Relaxed structures from a DFT study of Sc on Zn's site in ZnSe (F-43m)

They can include metastable forms and reference structures, such as a clean host or a free molecule. Learned potentials proposed many of the starting structures, and made any amorphous part.

A periodic cell (ScSe128Zn127, charge +1), relaxed in HSE06:
256
Lattice="-11.4021 11.4021 11.4021 11.4021 -11.4021 11.4021 11.4021 11.4021 -11.4021" pbc="T T T"
Se 9.92 9.921 -9.92
Zn 11.435 8.498 -8.497
Zn 8.497 11.435 -8.498
Se 9.97 7.112 -7.112
Se 7.112 9.97 -7.112
Zn 5.703 5.703 -5.704
Zn 11.407 5.689 -5.688
Zn 8.551 8.551 -5.689
Zn 5.688 11.407 -5.688
Se 4.277 4.277 -4.277
Se 9.975 4.272 -4.272
Se 15.675 4.277 -4.277
Se 7.125 7.125 -4.274
Se 12.826 7.125 -4.273
Se 4.271 9.976 -4.271
Se 9.976 9.976 -4.271
Se 7.124 12.826 -4.273
Se 4.277 15.675 -4.277
Zn 5.716 2.861 -2.861
Zn 17.09 2.851 -2.851
Zn 2.86 5.716 -2.861
Zn 8.555 5.703 -2.85
Zn 5.702 8.555 -2.85
Zn 2.851 17.09 -2.851
Zn 11.403 2.848 -2.848
Zn 14.252 5.699 -2.847
Zn 11.404 8.55 -2.845
Zn 2.848 11.404 -2.848
Zn 8.55 11.404 -2.845
Zn 5.699 14.252 -2.847
Se 4.287 1.427 -1.427
Se 9.977 1.424 -1.425
Se 15.673 1.426 -1.426
Se 1.427 4.287 -1.427
Se 7.129 4.277 -1.425
Se 12.826 4.276 -1.425
Se 4.277 7.129 -1.425
Se 9.977 7.126 -1.425
Se 1.424 9.978 -1.425
Se 7.126 9.977 -1.425
Se 4.275 12.826 -1.425
Se 1.426 15.673 -1.426
Sc 0 0 -0.001
Zn 5.721 0 -0.001
Zn 11.402 0 0
Zn 17.083 0 0
Zn 2.904 2.904 -0.033
Zn 8.557 2.852 -0.002
Zn 14.247 2.852 0.002
Zn 0 5.722 0
Zn 5.713 5.713 -0.005
Zn 11.402 5.701 0
Zn 2.852 8.557 -0.002
Zn 8.554 8.554 -0.001
Zn 0 11.402 0
Zn 5.701 11.402 0
Zn 2.852 14.247 0.002
Zn 0 17.083 0
Se 4.287 -1.427 1.427
Se 9.977 -1.425 1.425
Se 15.673 -1.426 1.426
Se 7.13 1.425 1.426
Se 12.827 1.425 1.425
Se 18.517 1.427 1.427
Se -1.427 4.287 1.427
Se 4.289 4.29 1.432
Se 9.977 4.275 1.425
Se 15.675 4.278 1.425
Se 1.425 7.131 1.426
Se 7.13 7.13 1.426
Se 12.826 7.126 1.424
Se -1.425 9.978 1.424
Se 4.275 9.978 1.425
Se 9.977 9.977 1.425
Se 1.424 12.827 1.425
Se 7.126 12.827 1.425
Se -1.426 15.674 1.426
Se 4.277 15.675 1.425
Se 1.427 18.517 1.427
Se 1.481 1.482 1.482
Zn 11.403 -2.848 2.848
Zn 11.4 2.848 2.848
Zn 8.552 5.699 2.847
Zn 14.249 5.703 2.85
Zn 11.4 8.55 2.845
Zn 5.699 8.552 2.847
Zn -2.848 11.404 2.848
Zn 2.848 11.401 2.848
Zn 8.55 11.4 2.845
Zn 5.716 -2.861 2.861
Zn 17.091 -2.851 2.851
Zn 2.904 -0.033 2.905
Zn 8.557 -0.002 2.852
Zn 14.247 0.002 2.852
Zn -0.033 2.905 2.904
Zn 5.713 2.851 2.851
Zn 17.088 2.861 2.861
Zn -2.861 5.716 2.861
Zn 2.85 5.714 2.851
Zn -0.002 8.557 2.852
Zn 0.002 14.247 2.852
Zn 5.702 14.249 2.85
Zn -2.851 17.091 2.85
Zn 2.861 17.088 2.861
Se 4.277 -4.277 4.277
Se 9.976 -4.272 4.272
Se 15.675 -4.277 4.277
Se 1.427 -1.427 4.287
Se 7.129 -1.425 4.277
Se 12.827 -1.425 4.276
Se -1.427 1.427 4.287
Se 4.289 1.432 4.29
Se 9.977 1.425 4.276
Se 15.675 1.424 4.278
Se -4.277 4.277 4.277
Se 1.432 4.29 4.29
Se 7.128 4.277 4.277
Se 12.828 4.272 4.272
Se -1.425 7.129 4.277
Se 4.276 7.129 4.277
Se 9.977 7.124 4.273
Se -4.272 9.976 4.271
Se 1.424 9.978 4.275
Se 7.124 9.977 4.273
Se -1.425 12.827 4.275
Se 4.271 12.828 4.272
Se -4.277 15.676 4.277
Se 1.424 15.675 4.278
Zn 5.703 -5.704 5.703
Zn 11.407 -5.689 5.688
Zn 2.861 -2.861 5.716
Zn 8.555 -2.85 5.703
Zn 14.252 -2.847 5.699
Zn 0 0 5.722
Zn 5.713 -0.005 5.714
Zn 11.402 0 5.701
Zn 8.552 2.847 5.699
Zn 14.249 2.85 5.703
Zn -2.861 2.861 5.716
Zn 2.851 2.851 5.714
Zn -5.704 5.704 5.704
Zn -0.005 5.714 5.714
Zn 5.698 5.699 5.698
Zn 11.397 5.689 5.689
Zn 8.541 8.541 5.686
Zn -2.85 8.555 5.703
Zn 2.847 8.552 5.699
Zn -5.689 11.407 5.688
Zn 0 11.402 5.701
Zn 5.688 11.397 5.688
Zn 2.85 14.249 5.703
Zn -2.847 14.252 5.699
Se 9.969 -7.112 7.112
Se 7.125 -4.273 7.125
Se 12.826 -4.273 7.125
Se 4.277 -1.424 7.129
Se 9.977 -1.424 7.126
Se 1.426 1.426 7.131
Se 7.13 1.426 7.13
Se 12.826 1.424 7.126
Se -1.425 4.277 7.129
Se 4.276 4.277 7.129
Se 9.977 4.273 7.125
Se -4.274 7.125 7.125
Se 1.426 7.131 7.13
Se 7.125 7.125 7.125
Se 12.834 7.112 7.112
Se -7.112 9.97 7.112
Se -1.425 9.977 7.126
Se 4.272 9.978 7.125
Se 9.975 9.975 7.115
Se -4.273 12.827 7.124
Se 1.424 12.827 7.126
Se 7.112 12.834 7.112
Zn 11.434 -8.497 8.497
Zn 11.403 -2.845 8.55
Zn 11.4 2.845 8.55
Zn 8.541 5.686 8.541
Zn 5.686 8.542 8.541
Zn 11.369 8.498 8.498
Zn -8.497 11.435 8.497
Zn -2.845 11.404 8.55
Zn 2.845 11.401 8.55
Zn 8.497 11.37 8.498
Zn 8.551 -5.688 8.551
Zn 5.702 -2.85 8.555
Zn 2.852 -0.002 8.557
Zn 8.554 -0.001 8.554
Zn 5.699 2.847 8.552
Zn -0.002 2.852 8.557
Zn -2.85 5.702 8.555
Zn 2.846 5.7 8.552
Zn -5.688 8.551 8.551
Zn -0.002 8.554 8.554
Se 9.92 -9.919 9.92
Se -9.92 9.92 9.92
Se 7.112 -7.112 9.97
Se 4.271 -4.271 9.976
Se 9.976 -4.271 9.976
Se 1.424 -1.425 9.977
Se 7.126 -1.424 9.977
Se -1.425 1.424 9.977
Se 4.275 1.425 9.978
Se 9.977 1.425 9.977
Se -4.272 4.271 9.976
Se 1.424 4.276 9.978
Se 7.124 4.273 9.977
Se -7.112 7.112 9.97
Se -1.425 7.126 9.977
Se 4.273 7.125 9.978
Se 9.975 7.115 9.975
Se -4.271 9.976 9.976
Se 1.424 9.978 9.978
Se 7.115 9.975 9.975
Zn 8.497 -8.497 11.435
Zn 5.688 -5.688 11.407
Zn 2.848 -2.848 11.403
Zn 8.55 -2.845 11.404
Zn 0 0 11.402
Zn 5.701 0 11.402
Zn -2.848 2.848 11.404
Zn 2.848 2.848 11.401
Zn 8.55 2.845 11.4
Zn -5.689 5.688 11.407
Zn 0 5.701 11.402
Zn 5.689 5.689 11.397
Zn -8.497 8.497 11.435
Zn -2.845 8.55 11.404
Zn 2.845 8.55 11.4
Zn 8.498 8.499 11.37
Se 7.124 -4.273 12.827
Se 4.275 -1.425 12.826
Se 1.424 1.425 12.827
Se 7.126 1.425 12.827
Se -1.425 4.276 12.827
Se 4.272 4.272 12.828
Se -4.273 7.125 12.827
Se 1.424 7.126 12.827
Se 7.112 7.113 12.834
Zn 2.852 0.002 14.247
Zn 5.703 2.85 14.249
Zn 0.002 2.852 14.247
Zn 2.85 5.703 14.249
Zn 5.699 -2.847 14.252
Zn -2.847 5.699 14.252
Se 4.276 -4.277 15.675
Se 1.426 -1.426 15.673
Se -1.426 1.426 15.673
Se 4.277 1.425 15.675
Se -4.277 4.277 15.675
Se 1.424 4.278 15.675
Zn 2.85 -2.851 17.09
Zn 0 0 17.083
Zn -2.851 2.851 17.09
Zn 2.861 2.861 17.088
Se 1.427 1.427 18.517

A periodic cell (ScSe128Zn127, charge +1), relaxed in DD-r2SCAN (15.6% exact exchange):
256
Lattice="-11.328 11.328 11.328 11.328 -11.328 11.328 11.328 11.328 -11.328" pbc="T T T"
Se 9.85 9.85 -9.85
Zn 11.358 8.441 -8.44
Zn 8.44 11.359 -8.44
Se 9.903 7.064 -7.064
Se 7.064 9.904 -7.064
Zn 5.665 5.666 -5.666
Zn 11.332 5.651 -5.651
Zn 8.494 8.495 -5.65
Zn 5.65 11.333 -5.65
Se 4.248 4.249 -4.248
Se 9.91 4.243 -4.243
Se 15.572 4.25 -4.25
Se 7.078 7.078 -4.245
Se 12.742 7.079 -4.245
Se 4.243 9.911 -4.243
Se 9.911 9.911 -4.244
Se 7.078 12.743 -4.245
Se 4.249 15.573 -4.25
Zn 5.678 2.842 -2.842
Zn 11.329 2.829 -2.829
Zn 16.978 2.833 -2.833
Zn 2.841 5.679 -2.842
Zn 8.499 5.665 -2.831
Zn 14.158 5.663 -2.829
Zn 5.665 8.499 -2.831
Zn 11.329 8.494 -2.826
Zn 2.829 11.329 -2.829
Zn 8.494 11.329 -2.826
Zn 5.662 14.159 -2.828
Zn 2.833 16.978 -2.833
Se 4.258 1.417 -1.417
Se 9.912 1.415 -1.415
Se 15.571 1.417 -1.417
Se 7.082 4.249 -1.415
Se 12.742 4.248 -1.416
Se 1.417 4.259 -1.417
Se 4.249 7.083 -1.415
Se 9.912 7.08 -1.415
Se 1.415 9.912 -1.415
Se 7.08 9.912 -1.415
Se 4.247 12.743 -1.416
Se 1.416 15.572 -1.417
Sc 0 0 0
Zn 5.683 0 0
Zn 11.327 0 0
Zn 16.972 0 0
Zn 8.501 2.834 -0.001
Zn 14.154 2.834 0.001
Zn 2.887 2.888 -0.031
Zn -0.001 5.684 0
Zn 5.677 5.677 -0.004
Zn 11.327 5.664 0
Zn 2.833 8.501 -0.001
Zn 8.498 8.499 -0.001
Zn -0.001 11.328 0
Zn 5.663 11.328 0
Zn 2.833 14.155 0.002
Zn 0 16.972 0
Se 4.258 -1.417 1.417
Se 9.912 -1.415 1.415
Se 15.571 -1.417 1.417
Se 7.084 1.417 1.417
Se 12.743 1.415 1.415
Se 18.396 1.417 1.417
Se 9.912 4.248 1.416
Se 15.573 4.249 1.415
Se -1.418 4.259 1.417
Se 4.263 4.264 1.424
Se 1.416 7.084 1.417
Se 7.084 7.085 1.418
Se 12.743 7.08 1.415
Se -1.416 9.912 1.415
Se 4.247 9.913 1.416
Se 9.912 9.913 1.416
Se 1.414 12.744 1.415
Se 7.08 12.744 1.415
Se -1.417 15.572 1.417
Se 4.249 15.573 1.415
Se 1.417 18.397 1.417
Se 1.477 1.478 1.478
Zn 5.678 -2.842 2.842
Zn 11.329 -2.829 2.829
Zn 16.978 -2.833 2.833
Zn 8.501 -0.001 2.834
Zn 14.154 0.002 2.834
Zn 5.677 2.833 2.833
Zn 11.326 2.829 2.829
Zn 16.977 2.842 2.842
Zn -2.842 5.679 2.842
Zn 2.833 5.678 2.833
Zn 8.497 5.663 2.829
Zn 14.156 5.665 2.831
Zn -0.002 8.501 2.834
Zn 5.662 8.497 2.829
Zn 11.326 8.494 2.827
Zn -2.83 11.329 2.829
Zn 2.829 11.327 2.829
Zn 8.494 11.327 2.827
Zn 0.001 14.155 2.834
Zn 5.665 14.157 2.831
Zn -2.834 16.978 2.833
Zn 2.841 16.977 2.842
Zn 2.887 -0.031 2.888
Zn -0.032 2.887 2.888
Se 4.248 -4.249 4.249
Se 9.91 -4.243 4.243
Se 7.082 -1.415 4.25
Se 12.743 -1.416 4.248
Se 9.912 1.416 4.248
Se 15.573 1.415 4.249
Se -4.249 4.249 4.249
Se 12.745 4.243 4.243
Se -1.415 7.083 4.249
Se 9.913 7.079 4.245
Se -4.244 9.91 4.243
Se 1.415 9.913 4.248
Se 7.078 9.913 4.245
Se -1.416 12.743 4.248
Se 4.243 12.745 4.243
Se -4.25 15.573 4.25
Se 1.414 15.573 4.25
Se 15.572 -4.25 4.25
Se 1.417 -1.417 4.259
Se -1.418 1.417 4.259
Se 4.263 1.424 4.264
Se 7.083 4.25 4.25
Se 1.424 4.264 4.264
Se 4.249 7.083 4.25
Zn 8.486 8.486 5.649
Zn 5.665 -5.666 5.666
Zn 11.332 -5.65 5.651
Zn 2.841 -2.842 5.679
Zn 8.499 -2.831 5.665
Zn 14.158 -2.829 5.663
Zn -0.001 0 5.684
Zn 5.677 -0.004 5.677
Zn 11.327 0 5.664
Zn -2.842 2.842 5.679
Zn 2.833 2.833 5.678
Zn 8.497 2.829 5.663
Zn 14.156 2.831 5.665
Zn -5.666 5.666 5.666
Zn -0.005 5.677 5.678
Zn 5.662 5.662 5.662
Zn 11.323 5.651 5.651
Zn -2.831 8.499 5.665
Zn 2.828 8.497 5.663
Zn -5.651 11.332 5.651
Zn -0.001 11.328 5.664
Zn 5.65 11.323 5.651
Zn -2.829 14.159 5.663
Zn 2.83 14.156 5.665
Se 9.903 -7.064 7.064
Se 7.077 -4.245 7.078
Se 12.742 -4.245 7.079
Se 4.249 -1.415 7.083
Se 9.912 -1.415 7.08
Se 1.416 1.417 7.084
Se 7.084 1.418 7.085
Se 12.743 1.415 7.08
Se -1.415 4.249 7.083
Se 4.249 4.25 7.083
Se 9.913 4.245 7.079
Se -4.245 7.078 7.078
Se 1.417 7.085 7.085
Se 7.079 7.079 7.079
Se 12.752 7.064 7.064
Se -7.065 9.904 7.064
Se -1.416 9.912 7.08
Se 4.245 9.913 7.079
Se 9.91 9.911 7.069
Se -4.246 12.743 7.079
Se 1.415 12.744 7.08
Se 7.064 12.752 7.064
Zn 11.358 -8.44 8.441
Zn 11.296 8.44 8.44
Zn 8.44 11.297 8.441
Zn -8.441 11.359 8.441
Zn 8.494 -5.65 8.495
Zn 5.665 -2.831 8.499
Zn 11.329 -2.827 8.495
Zn 2.833 -0.001 8.501
Zn 8.498 -0.001 8.499
Zn -0.002 2.834 8.502
Zn 5.662 2.829 8.497
Zn 11.326 2.827 8.494
Zn 8.486 5.649 8.486
Zn -2.831 5.665 8.499
Zn 2.828 5.663 8.497
Zn -5.651 8.495 8.495
Zn -0.002 8.499 8.499
Zn 5.649 8.486 8.486
Zn -2.827 11.329 8.494
Zn 2.826 11.326 8.494
Se 9.85 -9.85 9.85
Se 7.064 -7.064 9.904
Se 4.243 -4.243 9.91
Se 9.911 -4.244 9.911
Se 1.415 -1.415 9.912
Se 7.08 -1.415 9.912
Se -1.416 1.415 9.912
Se 4.247 1.416 9.913
Se 9.912 1.416 9.913
Se -4.244 4.243 9.911
Se 1.415 4.248 9.913
Se 7.078 4.245 9.913
Se -7.065 7.064 9.904
Se -1.416 7.08 9.912
Se 4.245 7.079 9.913
Se 9.91 7.069 9.911
Se -9.851 9.85 9.85
Se -4.244 9.911 9.911
Se 1.415 9.913 9.913
Se 7.068 9.911 9.911
Zn 5.65 -5.651 11.332
Zn 2.829 -2.829 11.329
Zn 8.494 -2.827 11.329
Zn -0.001 0 11.328
Zn 5.663 0 11.328
Zn -2.83 2.829 11.329
Zn 2.829 2.829 11.327
Zn 8.494 2.827 11.327
Zn -5.651 5.651 11.333
Zn -0.001 5.664 11.328
Zn 5.65 5.651 11.324
Zn 8.44 8.44 11.297
Zn -2.827 8.494 11.329
Zn 2.826 8.494 11.327
Zn 8.44 -8.441 11.359
Zn -8.441 8.441 11.359
Se 7.078 -4.245 12.743
Se 4.247 -1.416 12.743
Se 1.415 1.415 12.744
Se 7.08 1.415 12.744
Se -1.416 4.248 12.743
Se 4.243 4.243 12.746
Se -4.246 7.079 12.743
Se 1.415 7.08 12.744
Se 7.064 7.064 12.752
Zn 5.662 -2.829 14.159
Zn 2.833 0.001 14.155
Zn 0.001 2.834 14.155
Zn 5.665 2.831 14.157
Zn -2.829 5.663 14.159
Zn 2.83 5.665 14.157
Se 4.249 -4.25 15.573
Se 1.416 -1.417 15.572
Se -1.417 1.417 15.572
Se 4.249 1.415 15.573
Se -4.25 4.25 15.573
Se 1.414 4.249 15.573
Zn 2.833 -2.833 16.978
Zn -0.001 0 16.972
Zn -2.834 2.833 16.978
Zn 2.841 2.842 16.977
Se 1.417 1.417 18.397

A periodic cell (ScSe128Zn127, charge +1), relaxed in r2SCAN:
256
Lattice="-11.3332 11.3332 11.3332 11.3332 -11.3332 11.3332 11.3332 11.3332 -11.3332" pbc="T T T"
Se 9.853 9.853 -9.853
Zn 11.363 8.445 -8.445
Zn 8.444 11.363 -8.445
Se 9.908 7.067 -7.067
Se 7.067 9.909 -7.067
Zn 5.668 5.668 -5.668
Zn 11.338 5.653 -5.653
Zn 8.498 8.499 -5.653
Zn 5.653 11.338 -5.653
Se 4.25 4.251 -4.251
Se 15.579 4.252 -4.252
Se 4.251 15.58 -4.252
Se 9.915 4.245 -4.245
Se 7.081 7.081 -4.247
Se 12.748 7.082 -4.247
Se 4.245 9.915 -4.245
Se 9.915 9.916 -4.245
Se 7.081 12.749 -4.247
Zn 5.68 2.843 -2.843
Zn 11.334 2.83 -2.83
Zn 16.986 2.834 -2.834
Zn 2.842 5.681 -2.843
Zn 8.503 5.668 -2.832
Zn 14.165 5.665 -2.83
Zn 5.667 8.503 -2.832
Zn 11.334 8.498 -2.828
Zn 2.83 11.335 -2.83
Zn 8.498 11.335 -2.828
Zn 5.665 14.165 -2.83
Zn 2.834 16.986 -2.834
Se 4.261 1.418 -1.418
Se 9.916 1.416 -1.416
Se 15.578 1.418 -1.417
Se 12.748 4.25 -1.416
Se 1.418 4.261 -1.418
Se 7.085 4.251 -1.416
Se 4.251 7.086 -1.416
Se 9.916 7.083 -1.416
Se 1.415 9.917 -1.416
Se 7.083 9.917 -1.416
Se 4.249 12.749 -1.416
Se 1.417 15.579 -1.417
Sc 0 0 0
Zn 5.686 0 0
Zn 11.333 0 0
Zn 16.98 0 0
Zn 8.505 2.835 -0.001
Zn 14.16 2.835 0.002
Zn 2.888 2.888 -0.03
Zn -0.001 5.686 0
Zn 5.679 5.68 -0.005
Zn 11.333 5.667 0
Zn 2.834 8.505 -0.001
Zn 8.502 8.503 -0.001
Zn -0.001 11.333 0
Zn 5.666 11.333 0
Zn 2.834 14.161 0.002
Zn 0 16.98 0
Se 4.261 -1.418 1.418
Se 9.916 -1.416 1.416
Se 15.578 -1.417 1.418
Se 7.087 1.417 1.418
Se 12.749 1.416 1.416
Se 18.405 1.418 1.418
Se 9.917 4.25 1.416
Se -1.419 4.261 1.418
Se 4.265 4.266 1.425
Se 15.58 4.251 1.416
Se 1.417 7.088 1.418
Se 7.087 7.088 1.418
Se 12.749 7.083 1.416
Se -1.416 9.917 1.416
Se 4.249 9.917 1.416
Se 9.917 9.917 1.416
Se 1.415 12.749 1.416
Se 7.083 12.749 1.416
Se -1.418 15.579 1.418
Se 4.251 15.58 1.416
Se 1.418 18.405 1.418
Se 1.48 1.48 1.48
Zn 5.68 -2.843 2.843
Zn 11.334 -2.83 2.831
Zn 16.986 -2.834 2.834
Zn 8.505 -0.002 2.835
Zn 14.16 0.002 2.835
Zn 5.679 2.834 2.834
Zn 11.331 2.83 2.831
Zn 16.985 2.843 2.843
Zn -2.844 5.681 2.843
Zn 2.834 5.68 2.834
Zn 8.5 5.665 2.83
Zn 14.162 5.668 2.832
Zn -0.002 8.505 2.835
Zn 5.665 8.501 2.83
Zn 11.331 8.498 2.828
Zn -2.831 11.335 2.831
Zn 2.83 11.332 2.831
Zn 8.498 11.332 2.828
Zn 0.001 14.161 2.835
Zn 5.667 14.163 2.832
Zn -2.835 16.986 2.834
Zn 2.842 16.985 2.843
Zn 2.888 -0.03 2.888
Zn -0.031 2.888 2.888
Se 9.915 -4.245 4.245
Se 12.748 -1.416 4.25
Se 9.917 1.416 4.25
Se 12.751 4.245 4.245
Se 9.917 7.082 4.247
Se -4.246 9.915 4.245
Se 1.416 9.917 4.25
Se 7.081 9.918 4.247
Se -1.417 12.749 4.25
Se 4.245 12.751 4.245
Se 4.25 -4.251 4.251
Se 15.579 -4.252 4.252
Se 1.418 -1.418 4.261
Se 7.085 -1.416 4.251
Se -1.419 1.418 4.261
Se 4.266 1.425 4.266
Se 15.58 1.416 4.251
Se -4.251 4.251 4.251
Se 1.424 4.266 4.266
Se 7.086 4.252 4.252
Se -1.416 7.086 4.251
Se 4.251 7.086 4.252
Se -4.252 15.58 4.252
Se 1.415 15.58 4.251
Zn 5.668 -5.668 5.668
Zn 11.338 -5.653 5.653
Zn 2.842 -2.843 5.681
Zn 8.503 -2.832 5.668
Zn 14.165 -2.83 5.665
Zn -0.001 0 5.686
Zn 5.679 -0.005 5.68
Zn 11.333 0 5.667
Zn -2.844 2.843 5.681
Zn 2.834 2.834 5.68
Zn 8.5 2.83 5.665
Zn 14.162 2.832 5.668
Zn -5.669 5.668 5.669
Zn -0.006 5.68 5.68
Zn 5.664 5.665 5.665
Zn 11.328 5.653 5.653
Zn -2.833 8.503 5.668
Zn 2.829 8.501 5.665
Zn 8.49 8.49 5.652
Zn -5.654 11.338 5.653
Zn -0.001 11.333 5.667
Zn 5.653 11.328 5.653
Zn -2.83 14.165 5.665
Zn 2.832 14.163 5.668
Se 9.908 -7.067 7.067
Se 7.081 -4.247 7.081
Se 12.748 -4.247 7.082
Se 4.251 -1.416 7.086
Se 9.916 -1.416 7.083
Se 1.417 1.417 7.088
Se 7.087 1.418 7.088
Se 12.749 1.416 7.083
Se 9.917 4.247 7.082
Se -1.416 4.251 7.086
Se 4.251 4.252 7.086
Se -4.247 7.081 7.081
Se 1.417 7.088 7.088
Se 7.082 7.083 7.083
Se 12.757 7.067 7.067
Se -7.068 9.908 7.067
Se -1.416 9.917 7.083
Se 4.247 9.918 7.082
Se 9.915 9.915 7.072
Se -4.248 12.749 7.082
Se 1.415 12.749 7.083
Se 7.067 12.758 7.067
Zn 11.363 -8.445 8.445
Zn 11.302 8.445 8.445
Zn 8.444 11.303 8.445
Zn -8.445 11.363 8.445
Zn 8.498 -5.653 8.499
Zn 5.667 -2.832 8.503
Zn 11.334 -2.828 8.498
Zn 2.834 -0.001 8.505
Zn 8.502 -0.001 8.503
Zn -0.002 2.835 8.505
Zn 5.665 2.83 8.501
Zn 11.331 2.828 8.498
Zn -2.833 5.668 8.503
Zn 2.829 5.665 8.501
Zn 8.49 5.652 8.49
Zn -5.654 8.499 8.499
Zn -0.002 8.503 8.503
Zn 5.652 8.49 8.49
Zn -2.828 11.335 8.498
Zn 2.827 11.332 8.498
Se 9.853 -9.853 9.853
Se 7.067 -7.067 9.908
Se 4.245 -4.245 9.915
Se 9.915 -4.245 9.916
Se 1.415 -1.416 9.917
Se 7.083 -1.416 9.917
Se -1.416 1.416 9.917
Se 4.249 1.416 9.917
Se 9.917 1.416 9.918
Se -4.246 4.245 9.915
Se 1.416 4.25 9.917
Se 7.081 4.247 9.918
Se -7.068 7.067 9.909
Se -1.416 7.083 9.917
Se 4.247 7.082 9.918
Se 9.915 7.072 9.915
Se -9.854 9.853 9.853
Se -4.246 9.916 9.916
Se 1.416 9.917 9.917
Se 7.071 9.915 9.915
Zn 5.653 -5.653 11.338
Zn 2.83 -2.83 11.335
Zn 8.498 -2.828 11.335
Zn -0.001 0 11.333
Zn 5.666 0 11.333
Zn -2.831 2.83 11.335
Zn 2.83 2.83 11.332
Zn 8.498 2.828 11.332
Zn -5.654 5.653 11.338
Zn 0 5.667 11.333
Zn 5.653 5.653 11.328
Zn 8.444 8.445 11.303
Zn -2.828 8.498 11.335
Zn 2.827 8.498 11.332
Zn 8.444 -8.445 11.363
Zn -8.446 8.445 11.363
Se 7.081 -4.247 12.749
Se 4.249 -1.416 12.749
Se 1.415 1.416 12.749
Se 7.083 1.416 12.749
Se -1.417 4.25 12.749
Se -4.248 7.082 12.749
Se 1.415 7.083 12.749
Se 4.245 4.245 12.751
Se 7.067 7.067 12.758
Zn 5.665 -2.83 14.166
Zn 2.834 0.002 14.161
Zn 0.001 2.835 14.161
Zn 5.667 2.832 14.163
Zn -2.83 5.665 14.165
Zn 2.832 5.668 14.163
Se 4.251 -4.252 15.58
Se 1.417 -1.417 15.579
Se -1.418 1.417 15.579
Se 4.251 1.416 15.58
Se -4.252 4.252 15.58
Se 1.415 4.251 15.58
Zn 2.834 -2.834 16.986
Zn 0 0 16.98
Zn -2.835 2.834 16.986
Zn 2.842 2.843 16.985
Se 1.418 1.418 18.405
